Computed values

| compound | symmetry | system | theory | electron effective mass [m_e] |
|---|---|---|---|---|
| BaHgS2 | R-3m | - | PBE | 0.39 |
| PbLa$_2$SnO$_6$ | R3 | - | LDA | 1.68 |
| titanium orthosilicate | Cmmm | - | PBE | 0.82 |
| zinc metasilicate | Ibam | +0.5% [010] uniaxial strain | LDA | 0.45 |